Simulation summary

cubic ZnCu₃ in Fm3̄m, no. 225 by HSE (remark: without LO-TO splitting) -> highest phonon wavenumber at q = 0 (without LO–TO splitting) 212 cm^-1
tetragonal Sc₄HfAg in P4/mmm, no. 123 by r²SCAN -> lattice constant a 3.225 angstrom, length of lattice vector c 13.21 angstrom, volumetric mass density 5.635 g/cm3, mean nearest-neighbour distance 3.066 angstrom